r²SCAN+rVV10 run on AgTaWO6 (space group Ima2) finished: mean atomic volume = 15.3 Å^3/atom
DFT (r2SCAN) run on Sc₂NaS₃ (space group C2/m) finished: mean atomic volume = 18.7 Å^3/atom
hybrid DFT (HSE06) run on S12A7 (Sr₁₂Al₁₄O₃₃) (space group I4̄) finished: mean atomic volume = 15.8 Å^3/atom
r²SCAN+U run on Mg2Ti3O8 (space group P63mc) finished: mean atomic volume = 10.9 Å^3/atom
HSE06+D3 run on ZnHgSeS (space group R3m) finished: mean atomic volume = 23.5 Å^3/atom
DFT (r2SCAN) run on CuRhCa (space group Ima2) finished: mean atomic volume = 18.5 Å^3/atom
vdW-DF-cx run on Y₃S₄ (space group R3m) finished: mean atomic volume = 23.6 Å^3/atom
r²SCAN+rVV10 run on NbCuCs₂Te₄ (space group Fddd) finished: mean atomic volume = 38.8 Å^3/atom
DFT (r2SCAN) run on ZrTi5N4 (space group C2/m) finished: mean atomic volume = 11.9 Å^3/atom
r²SCAN+rVV10 run on Lu2TiO5 (space group Cmcm) finished: mean atomic volume = 13.8 Å^3/atom
r²SCAN+rVV10 run on TcMg (space group Pm3̄m) finished: mean atomic volume = 16.4 Å^3/atom
r²SCAN+U+rVV10 run on MoNaCs₂Br₆ (space group Fm3̄m) finished: mean atomic volume = 32.7 Å^3/atom
r²SCAN+rVV10 run on BiGe₂Te₄ (space group Cmcm) finished: mean atomic volume = 28.9 Å^3/atom
DFT (r2SCAN) run on AgZrMg (space group P4/nmm) finished: mean atomic volume = 20.4 Å^3/atom
DFT (r2SCAN) run on K2VS2F (space group P2/m) finished: mean atomic volume = 28.3 Å^3/atom
hybrid DFT (HSE06) run on Nb₄Ca₅O₁₅ (space group P3̄c1) finished: mean atomic volume = 12.4 Å^3/atom
DFT (r2SCAN) run on CuMg₂Gd (space group Cmcm) finished: mean atomic volume = 21.8 Å^3/atom
r²SCAN+U run on Ga₂FeO₄ (space group Imma) finished: mean atomic volume = 10.4 Å^3/atom
r²SCAN+U run on MnNiCuO₄ (space group P4₃22) finished: mean atomic volume = 10.1 Å^3/atom
DFT (r2SCAN) run on barium tritelluride (BaTe₃) (space group P4̄2₁m) finished: mean atomic volume = 36.2 Å^3/atom
r²SCAN+rVV10 run on Sc₄Se₃S (space group Cmmm) finished: mean atomic volume = 19.5 Å^3/atom
DFT (r2SCAN) run on Cr₄AlSe₈ (space group F4̄3m) finished: mean atomic volume = 21.7 Å^3/atom
DFT (r2SCAN) run on MnP-type molybdenum monoarsenide (space group Pnma) finished: mean atomic volume = 16.3 Å^3/atom
hybrid DFT (HSE06) run on Al₂CaP₂ (space group P6₃/mmc) finished: mean atomic volume = 21.3 Å^3/atom
DFT (r2SCAN) run on Y6UO12 (space group R-3) finished: mean atomic volume = 14.1 Å^3/atom
r²SCAN+rVV10 run on Zn₂V (space group I4/mmm) finished: mean atomic volume = 13.6 Å^3/atom
DFT (r2SCAN) run on AlRh₃Mg₂ (space group Cmmm) finished: mean atomic volume = 14.1 Å^3/atom
DFT (r2SCAN) run on Ti3W (space group Fm-3m) finished: mean atomic volume = 16.5 Å^3/atom
DFT (r2SCAN) run on FeMn₂B₂ (space group P4/mbm) finished: mean atomic volume = 8.9 Å^3/atom
DFT (r2SCAN) run on TaTiN (space group P3m1) finished: mean atomic volume = 12.8 Å^3/atom
DFT (r2SCAN) run on TiZrC (space group Imma) finished: mean atomic volume = 15.4 Å^3/atom
DFT (r2SCAN) run on SnInBa (space group P6̄m2) finished: mean atomic volume = 35.5 Å^3/atom